Simulation summary

compound; space group; method; result; measured
BaZnSnS4; I-4; r²SCAN, averaged at 300 K; mean hole effective mass mh* 1.79 m_e; -
K5Au2AsO4; P-42m; r²SCAN+rVV10, without spin-orbit coupling, averaged at 300 K; mean hole effective mass mh* 0.50 m_e; -
PbInI5; P4/n; r²SCAN+rVV10, averaged at 300 K; mean hole effective mass mh* 0.42 m_e; -
Ge2Te3I4; P-3m1; r²SCAN+D4, averaged at 300 K; mean hole effective mass mh* 0.88 m_e; -
NbSe2S2; P-1; r²SCAN+rVV10, averaged at 300 K; mean hole effective mass mh* 1.04 m_e; -
tripotassium vanadate (K3VO4); I-42m; r²SCAN, averaged at 300 K; mean hole effective mass mh* 5.26 m_e; -
Cu3Sn4Se2I7; P3m1; a calculation of effective masses (r²SCAN on HSE06+D3's structure, without spin-orbit coupling); "mean hole effective mass mh* 0.32 m_e; m*_DOS,e 0.58 m_e; electron effective mass in the lightest direction 0.41 m_e; heaviest principal electron mass 32.82 m_e; splitting between the lowest and next conduction bands at the conduction band minimum 0.51 eV; density of states effective mass of holes mdh 0.39 m_e"; -
lutetium stannate (Lu2Sn2O7); Fd-3m; r²SCAN, averaged at 300 K; mean hole effective mass mh* 1.91 m_e; -
KBa2Ta3O10; Amm2; r²SCAN, averaged at 300 K; mean hole effective mass mh* 1.81 m_e; -
LiTiCoSn; F-43m; r²SCAN+rVV10, averaged at 300 K; mean hole effective mass mh* 1.43 m_e; -
potassium hexahydridoplatinate (K2PtH6); Fm-3m; r²SCAN, averaged at 300 K; mean hole effective mass mh* 4.23 m_e; -
PbLuCuSe3; Cmcm; r²SCAN, averaged at 300 K; mean hole effective mass mh* 0.891 m_e; -
Ga3AsP2; Imm2; r²SCAN, averaged at 300 K; mean hole effective mass mh* 0.389 m_e; -
KAg2PS4; I-42m; r²SCAN+rVV10, averaged at 300 K; mean hole effective mass mh* 0.55 m_e; -
MgGe2As2S2; P-3m1; r²SCAN+rVV10, without spin-orbit coupling, averaged at 300 K; mean hole effective mass mh* 0.71 m_e; -
thallium(III) arsenate (TlAsO4); I-4; r²SCAN, averaged at 300 K; mean hole effective mass mh* 3.61 m_e; -
Cd5Zr2S4Cl10; P2; a calculation of effective masses (r²SCAN on HSE06+D3's structure, without spin-orbit coupling); "mean hole effective mass mh* 1.45 m_e; m*_DOS,e 0.49 m_e; electron effective mass in the lightest direction 0.25 m_e; splitting between the lowest and next conduction bands at the conduction band minimum 0.60 eV; density of states effective mass of holes mdh 1.41 m_e; smallest principal effective mass of holes 0.68 m_e"; -
PtGeSe; P213; r²SCAN+rVV10, averaged at 300 K; mean hole effective mass mh* 0.30 m_e; -
NaTlS; P4/nmm; r²SCAN+rVV10, averaged at 300 K; mean hole effective mass mh* 1.01 m_e; -
SrCd2O3; P-3m1; a calculation of effective masses (r²SCAN on HSE06's structure, without spin-orbit coupling); "mean hole effective mass mh* 1.22 m_e; m*_DOS,e 0.25 m_e; electron effective mass in the lightest direction 0.25 m_e; heaviest principal electron mass 0.28 m_e; splitting between the lowest and next conduction bands at the conduction band minimum 3.71 eV; density of states effective mass of holes mdh 5.89 m_e"; -
RbSb; P212121; r²SCAN+rVV10, averaged at 300 K; mean hole effective mass mh* 1.01 m_e; -
CaNb2O4; Pbcm; r²SCAN, averaged at 300 K; mean hole effective mass mh* 0.73 m_e; -
LaAgO2; P21/c; r²SCAN, averaged at 300 K; mean hole effective mass mh* 1.17 m_e; -
GeIBr; P3m1; r²SCAN+rVV10, averaged at 300 K; mean hole effective mass mh* 1.27 m_e; -
Ga2SiO5; Pnma; r²SCAN, averaged at 300 K; mean hole effective mass mh* 4.03 m_e; -
KAgO; Cmme; r²SCAN, averaged at 300 K; mean hole effective mass mh* 0.96 m_e; -
KGeP; P63mc; r²SCAN+rVV10, averaged at 300 K; mean hole effective mass mh* 0.43 m_e; -
yttrium oxychloride (YOCl); R-3m; r²SCAN, averaged at 300 K; mean hole effective mass mh* 2.38 m_e; -
germanium monotelluride (GeTe); Pnma; r²SCAN+rVV10, averaged at 300 K; mean hole effective mass mh* 0.27 m_e; GeTe (R3m): hole mass 0.3 m_e (2e+20 carriers per cm³, density-of-states)
Li2TlBO3; Pmmn; r²SCAN, averaged at 300 K; mean hole effective mass mh* 0.66 m_e; -
barium tellurite (BaTeO3); Ama2; r²SCAN, averaged at 300 K; mean hole effective mass mh* 1.53 m_e; -
BeGeN2; Pmc21; a calculation of effective masses (r²SCAN on HSE06's structure, without spin-orbit coupling); "mean hole effective mass mh* 1.03 m_e; m*_DOS,e 0.31 m_e; electron effective mass in the lightest direction 0.26 m_e; heaviest principal electron mass 0.38 m_e; splitting between the lowest and next conduction bands at the conduction band minimum 1.38 eV; density of states effective mass of holes mdh 1.27 m_e"; -